Relaxed structures from a DFT study of an O vacancy near the interface of SiO2 on the polar faces of Al0.25Ga0.75N

They can include metastable forms and reference structures, such as a clean host or a free molecule. Learned potentials proposed many of the starting structures, and made any amorphous part.

A reaction's end (Al20Ga59H8N75O72Si33), relaxed in r2SCAN:
267
Lattice="11.4786 0 0 -0.4415 11.4701 0 0.8757 -0.6175 24.9292" pbc="T T T"
N 2.292 8.838 0.444
N 8.489 7.175 0.485
N 4.612 11.068 0.578
N 9.395 4.155 0.684
N 6.234 4.895 0.743
N 3.289 5.719 0.717
N 0.153 6.446 0.703
N 5.417 7.934 0.68
N 1.026 3.394 0.847
N 10.746 9.564 0.84
N 7.774 10.326 0.837
N 1.869 0.417 0.861
N 10.364 1.133 0.929
N 7.216 1.904 0.864
N 4.126 2.697 0.95
Ga 10.285 7.712 1.23
Ga 4.087 9.302 1.21
Ga 6.781 0.084 1.345
Ga 3.734 0.849 1.308
Ga 11.147 4.699 1.338
Ga 8.024 5.407 1.252
Ga 1.914 7.033 1.266
Ga 7.214 8.514 1.301
Al 1.045 10.066 1.276
Ga 9.004 2.392 1.407
Ga 2.779 3.975 1.423
Al 5.014 6.176 1.373
Al 9.476 10.854 1.433
Al 0.585 1.656 1.458
Ga 5.903 3.171 1.497
N 8.03 5.449 3.241
N 10.27 7.721 3.211
N 4.102 9.226 3.217
N 1.096 9.984 3.196
N 6.768 0.087 3.298
N 3.72 0.854 3.283
N 0.621 1.644 3.321
N 11.165 4.689 3.284
N 5.002 6.219 3.276
N 1.968 7.013 3.255
N 7.155 8.484 3.253
N 9.439 10.794 3.307
N 8.968 2.404 3.35
N 5.904 3.206 3.41
N 2.803 3.998 3.358
Ga 1.944 0.327 3.877
Ga 10.319 1.122 3.93
Ga 4.116 2.653 3.944
Ga 1.026 3.435 3.946
Ga 9.387 4.21 3.924
Al 6.314 4.976 3.92
Al 3.258 5.748 3.907
Ga 0.159 6.482 3.874
Ga 8.51 7.223 3.891
Al 5.42 7.989 3.863
Al 2.377 8.761 3.879
Ga 10.777 9.502 3.861
Ga 7.655 10.273 3.914
Ga 4.567 11.02 3.916
Ga 7.204 1.872 3.967
N 1.935 0.336 5.824
N 6.322 4.971 5.817
N 3.229 5.754 5.811
N 8.52 7.245 5.846
N 5.411 8.025 5.778
N 2.401 8.737 5.808
N 10.772 9.51 5.811
N 10.315 1.109 5.865
N 7.187 1.834 5.903
N 4.11 2.646 5.885
N 0.991 3.441 5.878
N 9.439 4.212 5.872
N 0.183 6.449 5.85
N 7.619 10.307 5.873
N 4.595 11.005 5.885
Al 1.924 6.981 6.422
Ga 9.428 10.776 6.449
Al 6.761 0.083 6.486
Ga 3.696 0.836 6.481
Ga 0.614 1.619 6.472
Ga 8.977 2.395 6.456
Ga 5.895 3.183 6.487
Ga 2.778 3.956 6.456
Al 11.18 4.694 6.454
Ga 8.078 5.461 6.515
Ga 5.008 6.245 6.503
Ga 10.301 7.741 6.458
Ga 7.172 8.503 6.497
Al 4.137 9.252 6.453
Ga 1.054 10.027 6.456
N 11.183 4.662 8.34
N 1.929 6.957 8.326
N 6.757 0.098 8.384
N 3.67 0.877 8.44
N 0.649 1.569 8.418
N 8.975 2.379 8.377
N 5.864 3.219 8.443
N 2.81 3.912 8.393
N 10.276 7.766 8.407
N 4.176 9.224 8.37
N 1.066 10.086 8.424
N 9.437 10.76 8.388
N 8.038 5.438 8.468
N 5.059 6.239 8.501
N 7.131 8.474 8.465
Al 4.117 2.669 8.944
Ga 0.118 6.458 8.943
Ga 2.379 8.754 8.929
Ga 10.307 1.096 8.974
Ga 7.207 1.9 9.027
Ga 1.031 3.383 9.038
Ga 9.416 4.159 9.022
Ga 3.272 5.678 9.034
Ga 7.656 10.274 9.007
Ga 4.559 11.031 9.036
Al 1.954 0.359 9.051
Al 6.324 4.942 9.129
Ga 8.514 7.234 9.106
Ga 10.777 9.53 9.078
Al 5.42 8.001 9.156
N 4.088 2.716 10.783
N 10.299 1.109 10.879
N 9.435 4.092 10.936
N 0.153 6.481 10.867
N 2.359 8.679 10.87
N 7.69 10.28 10.928
N 1.987 0.374 11.005
N 7.256 1.901 10.977
N 0.993 3.296 10.985
N 3.201 5.709 11.023
N 8.536 7.235 11.048
N 4.526 11.005 11.033
N 6.327 4.918 11.083
N 10.826 9.568 11.081
Al 1.874 6.942 11.197
N 5.341 8.066 11.154
Ga 6.79 0.103 11.534
Ga 3.798 0.988 11.494
Ga 11.202 4.663 11.521
Ga 9.432 10.822 11.536
Al 0.547 1.527 11.565
Al 9.021 2.356 11.561
Ga 5.826 3.076 11.582
Ga 1.173 10.037 11.596
Ga 2.748 3.878 11.66
Ga 8.166 5.399 11.667
Ga 10.329 7.73 11.746
Ga 7.218 8.527 11.695
Al 3.937 9.316 11.69
Ga 4.984 6.193 11.785
O 5.109 1.996 13.041
O 11.705 0.924 13.176
H 2.79 3.75 13.178
O 2.656 9.696 13.159
O 6.928 -0.099 13.304
O 9.305 2.112 13.255
O 11.414 5.14 13.257
H 10.538 7.847 13.26
O 8.718 5.269 13.382
O 7.523 8.89 13.467
O 5.034 5.932 13.598
O 9.077 11.019 13.76
Si 10.292 1.06 13.966
Si 7.494 10.384 14.057
Si 10.11 5.233 14.188
Si 5.25 2.288 14.648
O 3.428 7.679 14.589
Si 3.012 9.224 14.737
O 6.435 3.417 14.786
Si 4.214 6.295 14.935
O 4.337 10.096 14.983
O 3.779 2.729 15.159
O 10.186 3.983 15.206
O 3.007 5.234 15.219
O 10.133 6.537 15.191
O 10.646 1.443 15.496
O 5.667 1.041 15.569
O 1.19 3.215 15.65
O 6.91 10.447 15.578
Si 2.713 3.751 15.809
O 7.814 5.536 15.929
O 1.9 9.332 15.915
Si 5.38 10.942 15.88
Si 11.105 2.939 15.994
Si 7.184 4.022 16.097
O 5.141 6.455 16.29
Si 8.987 6.639 16.309
O 8.637 8.229 16.547
O 8.207 2.95 16.747
O 10.977 9.484 16.764
O 6.005 4.19 17.206
Si 1.023 9.185 17.321
O 2.98 3.813 17.381
Si 9.484 9.329 17.404
O 4.918 10.648 17.391
O 10.695 3.065 17.567
H 3.716 7.934 17.559
H 3.954 8.632 17.619
Si 5.65 5.7 17.67
O 8.648 10.707 17.656
O 9.53 6.172 17.766
Si 9.146 2.943 18.081
O 1.496 10.429 18.304
O 6.97 6.245 18.496
Si 3.109 4.683 18.717
O 4.43 5.631 18.718
O 1.855 5.715 18.81
Si 5.396 -0.352 18.936
O 8.998 1.565 18.888
Si 8.483 5.758 18.937
O 9.831 8.859 18.92
Si 8.514 0.037 18.977
O 4.512 1.003 19.114
O 8.644 4.144 19.065
O 6.934 0.02 19.185
Si 1.349 7.237 19.15
Si 1.699 -0.365 19.779
O 3.291 3.511 19.819
O 4.456 9.836 19.819
O 2.088 1.202 19.902
O 2.568 7.949 19.961
Si 3.548 1.928 20.065
O 11.591 6.937 20.214
Si 9.957 9.831 20.225
O 11.195 10.86 20.17
O 8.936 6.477 20.306
O 8.659 10.772 20.302
Si 3.271 9.19 20.729
O 2.168 10.365 20.892
Si 10.221 7.132 21.055
O 10.078 8.719 21.369
O 4.295 1.939 21.5
O 5.768 -0.227 22.072
O 3.643 8.668 22.229
Si 5.219 1.19 22.579
O 10.131 6.462 22.568
O 5.351 4.204 23.222
O 1.558 7.314 23.233
O 6.146 8.652 23.155
O 11.486 4.268 23.285
O 2.752 4.708 23.34
O 10.185 1.916 23.379
O 6.429 1.953 23.355
O 8.781 4.115 23.379
O 7.4 6.262 23.385
O 1.536 0.878 23.488
O 4.676 6.622 23.537
Si 2.702 8.381 23.543
Ga 6.005 10.395 23.509
O 8.197 -0.559 23.557
O 8.734 8.328 23.566
O 10.33 10.354 23.614
O 4.114 0.672 23.726
Ga 7.016 3.727 23.722
Ga 1.186 5.575 23.677
Si 8.964 6.742 23.668
O 2.006 9.863 23.674
Si 10.206 3.462 23.795
Si 4.202 5.086 23.843
Si 6.151 7.246 23.83
Ga 11.271 0.596 23.879
Si 2.708 -0.051 24.028
Si 8.857 9.858 23.993
H 11.566 9.038 24.748
H 8.058 1.26 24.767
H 1.93 2.765 24.75
H 5.097 2.12 24.866

A reaction's end (Al20Ga59H8N75O72Si33), relaxed in r2SCAN:
267
Lattice="11.4786 0 0 -0.4415 11.4701 0 0.8757 -0.6175 24.9292" pbc="T T T"
N 2.304 8.837 0.447
N 8.501 7.171 0.484
N 4.624 11.067 0.582
N 9.407 4.154 0.686
N 6.244 4.894 0.745
N 3.299 5.717 0.722
N 0.165 6.445 0.707
N 5.427 7.933 0.684
N 1.037 3.393 0.849
N 10.758 9.564 0.843
N 7.786 10.327 0.843
N 1.883 0.418 0.86
N 10.376 1.132 0.931
N 7.228 1.903 0.866
N 4.138 2.695 0.95
Ga 10.297 7.712 1.233
Ga 4.099 9.301 1.214
Ga 3.746 0.848 1.312
Ga 11.158 4.699 1.342
Ga 8.035 5.406 1.254
Ga 1.925 7.032 1.27
Ga 7.226 8.513 1.302
Al 1.057 10.067 1.278
Ga 6.793 0.084 1.351
Ga 9.016 2.391 1.409
Ga 2.791 3.973 1.427
Al 5.024 6.175 1.377
Al 9.488 10.854 1.438
Al 0.597 1.655 1.458
Ga 5.913 3.17 1.5
N 8.04 5.449 3.244
N 10.281 7.722 3.213
N 4.113 9.227 3.22
N 1.108 9.985 3.198
N 6.779 0.087 3.302
N 3.731 0.854 3.286
N 0.632 1.644 3.322
N 11.176 4.69 3.288
N 5.012 6.219 3.279
N 1.978 7.014 3.258
N 7.166 8.484 3.255
N 9.45 10.794 3.311
N 8.979 2.404 3.353
N 5.915 3.205 3.413
N 2.814 3.997 3.361
Ga 1.955 0.327 3.88
Ga 10.331 1.123 3.933
Ga 4.127 2.653 3.947
Ga 1.037 3.435 3.949
Ga 9.398 4.21 3.927
Al 6.325 4.976 3.922
Al 3.268 5.749 3.91
Ga 0.17 6.482 3.877
Ga 8.521 7.223 3.893
Al 5.43 7.989 3.866
Al 2.388 8.762 3.883
Ga 10.789 9.502 3.865
Ga 7.667 10.273 3.917
Ga 4.578 11.02 3.92
Ga 7.215 1.872 3.969
N 1.945 0.338 5.827
N 6.332 4.972 5.819
N 3.239 5.756 5.814
N 8.531 7.246 5.849
N 5.422 8.027 5.781
N 2.412 8.738 5.812
N 10.784 9.512 5.815
N 10.327 1.11 5.869
N 7.197 1.835 5.906
N 4.12 2.646 5.888
N 1.002 3.442 5.881
N 9.449 4.213 5.875
N 0.194 6.451 5.853
N 7.63 10.308 5.877
N 4.605 11.006 5.888
Al 1.935 6.984 6.426
Al 6.771 0.084 6.49
Ga 3.706 0.837 6.485
Ga 0.625 1.619 6.478
Ga 8.987 2.395 6.458
Ga 5.904 3.183 6.489
Ga 2.788 3.958 6.459
Al 11.191 4.696 6.456
Ga 8.088 5.463 6.516
Ga 5.017 6.247 6.504
Ga 10.312 7.743 6.462
Ga 7.183 8.505 6.5
Al 4.148 9.253 6.457
Ga 1.065 10.029 6.462
Ga 9.439 10.778 6.453
N 11.194 4.665 8.341
N 1.941 6.961 8.329
N 6.766 0.1 8.389
N 3.68 0.879 8.443
N 0.66 1.571 8.423
N 8.984 2.378 8.378
N 5.873 3.219 8.443
N 2.819 3.915 8.397
N 10.288 7.768 8.412
N 4.186 9.227 8.375
N 1.078 10.09 8.429
N 9.448 10.762 8.392
N 8.045 5.441 8.469
N 5.068 6.243 8.501
N 7.143 8.476 8.469
Al 4.125 2.669 8.945
Ga 0.131 6.461 8.945
Ga 2.39 8.757 8.936
Ga 10.318 1.099 8.978
Ga 7.215 1.902 9.03
Ga 1.039 3.386 9.042
Ga 9.425 4.16 9.017
Ga 3.282 5.681 9.038
Ga 7.667 10.277 9.011
Ga 4.567 11.036 9.043
Al 1.966 0.362 9.063
Al 6.329 4.943 9.127
Ga 8.526 7.236 9.109
Ga 10.791 9.534 9.084
Al 5.431 8.004 9.157
N 4.094 2.718 10.782
N 10.307 1.114 10.884
N 9.441 4.094 10.926
N 0.168 6.484 10.869
N 2.371 8.683 10.878
N 7.701 10.281 10.932
N 1.999 0.381 11.017
N 7.26 1.903 10.984
N 0.998 3.301 10.99
N 3.214 5.713 11.031
N 4.535 11.01 11.04
N 6.325 4.917 11.079
N 8.548 7.234 11.054
N 10.84 9.575 11.084
Al 1.888 6.947 11.205
N 5.353 8.07 11.155
Ga 6.801 0.102 11.54
Ga 3.811 0.997 11.525
Ga 11.204 4.668 11.516
Ga 9.443 10.824 11.535
Al 0.556 1.53 11.574
Al 9.027 2.363 11.563
Ga 5.827 3.074 11.58
Ga 1.187 10.044 11.622
Ga 2.757 3.88 11.657
Ga 8.161 5.393 11.651
Ga 10.346 7.735 11.746
Ga 7.23 8.529 11.7
Al 3.95 9.321 11.683
Ga 4.996 6.2 11.792
O 5.066 1.962 13.037
O 11.708 0.929 13.187
H 2.802 3.741 13.174
O 2.607 9.728 13.166
O 6.944 -0.089 13.311
O 9.31 2.116 13.256
O 11.357 5.151 13.254
H 10.561 7.862 13.257
O 8.649 5.184 13.373
O 7.533 8.894 13.472
O 5.082 5.981 13.612
O 9.084 11.021 13.779
Si 10.292 1.065 13.972
Si 7.502 10.387 14.066
Si 10.043 5.224 14.172
O 3.338 7.64 14.507
Si 5.205 2.242 14.65
Si 2.995 9.2 14.719
O 6.376 3.387 14.781
Si 4.199 6.314 14.918
O 4.37 10.008 14.921
O 10.012 6.57 15.112
O 3.736 2.669 15.18
O 10.161 4.013 15.228
O 3.053 5.186 15.167
O 10.628 1.461 15.501
O 5.62 0.984 15.557
O 1.167 3.219 15.642
O 6.904 10.437 15.585
Si 2.698 3.737 15.802
O 7.723 5.577 15.893
Si 5.355 10.884 15.861
Si 11.083 2.958 15.997
H 0.875 6.141 16.034
O 1.964 9.299 15.97
Si 7.113 4.054 16.071
O 5.051 6.564 16.316
Si 8.911 6.666 16.27
O 8.613 8.261 16.541
O 8.149 3.007 16.738
H 0.673 5.888 16.701
O 11.006 9.43 16.743
O 5.918 4.251 17.157
Si 1.041 9.157 17.346
O 2.937 3.852 17.374
Si 9.506 9.336 17.382
O 4.84 10.564 17.35
O 10.655 3.086 17.566
O 8.711 10.741 17.611
Si 5.595 5.758 17.659
O 9.476 6.173 17.713
Si 9.099 2.977 18.065
O 1.475 10.419 18.32
O 6.932 6.274 18.478
Si 3.096 4.683 18.73
O 4.395 5.66 18.726
Si 5.381 -0.402 18.884
Si 8.512 0.046 18.916
O 8.936 1.592 18.854
O 1.828 5.688 18.894
Si 8.447 5.782 18.911
O 9.84 8.882 18.905
O 6.93 -0.039 19.068
O 4.516 0.967 19.083
O 8.603 4.17 19.06
Si 1.361 7.235 19.173
Si 1.699 -0.377 19.798
O 3.323 3.484 19.793
O 4.474 9.815 19.818
O 2.105 1.186 19.913
O 2.61 7.938 19.939
Si 3.573 1.902 20.045
O 11.587 6.991 20.228
Si 9.941 9.854 20.214
O 11.197 10.864 20.203
O 8.928 6.503 20.269
O 8.65 10.806 20.257
Si 3.291 9.178 20.729
O 2.177 10.342 20.895
Si 10.197 7.157 21.043
O 10.018 8.74 21.362
O 4.333 1.922 21.473
O 5.786 -0.239 22.075
O 3.655 8.654 22.229
O 10.116 6.468 22.546
Si 5.24 1.182 22.571
O 5.356 4.194 23.23
O 1.565 7.315 23.238
O 6.152 8.648 23.161
O 6.447 1.948 23.35
O 11.487 4.281 23.285
O 2.76 4.705 23.344
O 10.202 1.918 23.38
O 8.79 4.115 23.383
O 7.404 6.258 23.387
O 1.547 0.876 23.489
O 4.686 6.615 23.541
Si 2.714 8.379 23.545
Ga 6.021 10.391 23.516
O 8.212 -0.561 23.559
O 8.737 8.325 23.582
O 10.344 10.349 23.619
O 4.125 0.678 23.716
Ga 7.025 3.723 23.723
Ga 1.198 5.576 23.681
Si 8.967 6.738 23.667
O 2.025 9.863 23.674
Si 10.216 3.463 23.798
Si 4.21 5.08 23.849
Si 6.158 7.243 23.835
Ga 11.283 0.594 23.881
Si 2.723 -0.05 24.026
Si 8.87 9.856 23.999
H 8.07 1.258 24.77
H 1.942 2.766 24.752
H 11.577 9.039 24.751
H 5.104 2.117 24.866

A reaction's end (Al20Ga59H8N75O72Si33), relaxed in r2SCAN:
267
Lattice="11.4786 0 0 -0.4415 11.4701 0 0.8757 -0.6175 24.9292" pbc="T T T"
N 2.275 8.815 0.426
N 8.449 7.18 0.515
N 4.606 11.041 0.592
N 9.376 4.139 0.682
N 3.268 5.689 0.732
N 0.127 6.422 0.696
N 5.387 7.91 0.701
N 1.862 0.381 0.841
N 1.013 3.369 0.842
N 6.217 4.873 0.752
N 10.74 9.545 0.829
N 7.767 10.298 0.826
N 10.355 1.107 0.916
N 7.207 1.883 0.866
N 4.113 2.676 0.957
Ga 10.27 7.695 1.227
Ga 4.063 9.28 1.216
Ga 6.778 0.066 1.346
Ga 3.724 0.827 1.303
Ga 11.131 4.676 1.332
Ga 8.005 5.387 1.257
Ga 1.891 7.01 1.255
Ga 7.182 8.505 1.329
Al 1.038 10.038 1.276
Al 0.577 1.628 1.44
Ga 8.997 2.37 1.397
Ga 2.761 3.949 1.433
Al 4.994 6.149 1.385
Al 9.468 10.832 1.426
Ga 5.892 3.147 1.502
N 8.02 5.436 3.244
N 1.957 7 3.248
N 10.259 7.708 3.207
N 4.09 9.213 3.221
N 1.089 9.968 3.192
N 6.764 0.075 3.296
N 3.713 0.84 3.278
N 0.616 1.628 3.306
N 8.964 2.391 3.342
N 11.156 4.674 3.28
N 4.992 6.203 3.283
N 7.142 8.475 3.267
N 9.431 10.78 3.299
N 5.898 3.192 3.412
N 2.793 3.982 3.364
Ga 1.938 0.315 3.869
Ga 10.314 1.11 3.919
Ga 4.11 2.64 3.942
Ga 1.016 3.42 3.942
Ga 9.379 4.196 3.922
Al 6.307 4.962 3.922
Al 3.247 5.735 3.905
Ga 0.15 6.467 3.866
Ga 8.502 7.208 3.891
Al 5.407 7.974 3.868
Al 2.368 8.745 3.876
Ga 10.769 9.488 3.855
Ga 7.65 10.264 3.916
Ga 4.562 11.009 3.91
Ga 7.2 1.862 3.963
N 1.933 0.333 5.815
N 6.32 4.965 5.818
N 3.227 5.747 5.808
N 0.179 6.442 5.842
N 8.518 7.236 5.844
N 5.409 8.017 5.778
N 2.398 8.729 5.804
N 10.768 9.503 5.803
N 10.313 1.106 5.855
N 7.186 1.834 5.899
N 4.111 2.643 5.881
N 0.989 3.437 5.874
N 9.435 4.207 5.871
N 7.619 10.303 5.869
N 4.596 11.002 5.878
Al 11.177 4.689 6.449
Al 1.921 6.972 6.413
Al 4.138 9.249 6.441
Ga 1.05 10.023 6.442
Ga 9.428 10.775 6.439
Al 6.764 0.084 6.477
Ga 3.696 0.836 6.469
Ga 0.61 1.616 6.463
Ga 8.976 2.391 6.455
Ga 5.893 3.181 6.492
Ga 2.777 3.95 6.453
Ga 8.073 5.455 6.52
Ga 5.006 6.237 6.501
Ga 10.299 7.733 6.451
Ga 7.174 8.499 6.489
N 11.184 4.664 8.334
N 1.93 6.95 8.315
N 6.77 0.112 8.371
N 3.677 0.887 8.423
N 0.651 1.577 8.406
N 8.978 2.382 8.376
N 5.866 3.227 8.449
N 2.818 3.913 8.39
N 10.278 7.762 8.4
N 4.184 9.231 8.353
N 1.068 10.089 8.407
N 9.444 10.767 8.373
N 8.032 5.439 8.476
N 5.064 6.24 8.498
N 7.143 8.479 8.451
Ga 0.119 6.457 8.94
Ga 2.385 8.751 8.89
Al 1.961 0.368 9.02
Ga 10.312 1.1 8.969
Ga 7.209 1.914 9.032
Al 4.123 2.672 8.952
Ga 1.038 3.391 9.028
Ga 9.418 4.163 9.02
Ga 3.279 5.679 9.03
Ga 7.665 10.281 8.99
Ga 4.572 11.047 9.006
Ga 8.518 7.235 9.105
Al 5.434 8.006 9.133
Ga 10.775 9.531 9.057
Al 6.319 4.947 9.153
N 4.098 2.717 10.797
N 2.375 8.68 10.824
N 10.314 1.122 10.873
N 9.44 4.107 10.931
N 0.16 6.483 10.868
N 7.711 10.295 10.905
N 2 0.385 10.967
N 7.261 1.931 10.986
N 1.012 3.313 10.972
N 3.212 5.72 11.02
N 8.545 7.24 11.049
N 4.562 11.037 10.987
N 6.312 4.936 11.133
N 5.37 8.085 11.108
N 10.831 9.571 11.056
Al 1.883 6.951 11.172
Ga 6.816 0.118 11.506
Ga 3.805 0.982 11.489
Al 0.57 1.547 11.538
Ga 11.208 4.664 11.519
Ga 1.185 10.045 11.49
Ga 9.45 10.835 11.536
Al 9.035 2.372 11.562
Ga 5.818 3.076 11.633
Al 3.984 9.338 11.603
Ga 2.759 3.89 11.67
Ga 8.172 5.407 11.68
Ga 10.339 7.736 11.742
Ga 7.234 8.549 11.676
Ga 4.973 6.246 11.805
O 2.862 9.758 13.02
O 5.037 2.034 13.118
O 11.782 0.993 13.167
O 9.366 2.156 13.25
H 2.818 3.786 13.192
O 7.019 0.004 13.277
O 11.415 5.081 13.267
H 10.554 7.846 13.255
O 8.726 5.252 13.393
O 7.559 8.957 13.437
O 4.91 6.283 13.638
O 9.165 11.053 13.67
Si 10.365 1.103 13.94
Si 7.574 10.458 14.006
Si 10.118 5.201 14.202
Si 3.133 9.444 14.616
Si 5.209 2.317 14.732
O 6.416 3.44 14.796
O 4.594 10.066 14.835
O 3.193 7.853 14.869
Si 4.104 6.498 15.021
O 3.005 5.311 15.228
O 10.178 6.518 15.183
O 10.166 3.981 15.262
O 3.796 2.826 15.359
O 10.68 1.443 15.485
O 1.977 10.123 15.519
O 7.073 10.573 15.548
O 5.63 1.034 15.626
O 1.177 3.257 15.719
Si 5.506 10.934 15.849
Si 2.677 3.871 15.909
O 7.824 5.598 15.92
Si 11.092 2.933 16.041
Si 7.16 4.095 16.091
Si 9.048 6.652 16.314
O 5.081 6.655 16.353
O 10.983 9.857 16.423
O 8.802 8.261 16.534
O 8.128 2.991 16.775
Si 1.085 9.743 16.838
O 5.946 4.331 17.146
H 1.406 8.369 17.214
Si 9.662 9.43 17.279
O 5.069 10.429 17.315
O 2.739 4.134 17.486
O 10.615 2.973 17.606
O 8.754 10.721 17.637
Si 5.652 5.837 17.666
O 9.55 6.137 17.769
Si 9.056 2.9 18.112
O 1.474 10.735 18.077
H 1.022 6.533 18.27
O 7.005 6.307 18.486
O 10.254 8.94 18.723
O 4.472 5.71 18.756
O 8.805 1.517 18.91
Si 3.401 4.496 18.895
Si 8.492 5.752 18.938
Si 5.115 10.683 18.915
Si 8.603 -0.085 19.004
O 8.606 4.133 19.09
O 4.698 0.544 19.202
O 7.077 -0.456 19.265
O 4.099 3.147 19.384
Si 1.858 -0.329 19.656
Si 1.472 6.456 19.659
O 4.572 9.354 19.698
O 2.315 1.213 19.878
O 2.272 5.062 19.905
Si 3.875 1.685 19.988
O 2.437 7.725 19.957
Si 10.237 9.768 20.134
O 11.412 10.867 20.208
O 8.968 6.474 20.304
O 8.913 10.677 20.257
O 11.656 6.388 20.636
Si 3.29 8.932 20.619
O 2.366 10.254 20.613
Si 10.257 6.976 21.151
O 10.331 8.593 21.23
O 4.432 1.876 21.483
O 5.766 -0.316 22.096
O 3.603 8.516 22.164
Si 5.275 1.119 22.605
O 10.06 6.4 22.669
O 6.091 8.603 23.177
O 5.313 4.11 23.264
O 11.465 4.224 23.278
O 1.505 7.296 23.256
O 6.476 1.881 23.388
O 10.173 1.877 23.388
O 8.75 4.055 23.375
O 2.723 4.67 23.359
O 7.363 6.229 23.425
O 1.54 0.851 23.481
O 4.658 6.552 23.542
Si 2.683 8.342 23.508
O 8.704 8.326 23.504
Ga 6.005 10.341 23.544
O 8.185 -0.578 23.561
O 2.056 9.855 23.587
O 10.325 10.321 23.591
O 4.125 0.666 23.733
Ga 7 3.673 23.736
Ga 1.152 5.543 23.66
Si 8.901 6.747 23.723
Si 10.182 3.427 23.791
Ga 11.275 0.563 23.861
Si 4.176 5.025 23.862
Si 6.108 7.204 23.856
Si 2.722 -0.073 24.008
Si 8.85 9.841 23.981
H 1.924 2.752 24.745
H 11.561 9.013 24.736
H 8.04 1.24 24.77
H 5.07 2.108 24.873
